- NbIO6 (P312): r²SCAN+D4 E_exf per unit area 13.4 meV Å⁻²
- 1T-SiTe2 (P-3m1): r²SCAN+rVV10 E_exf per unit area 18.6 meV Å⁻²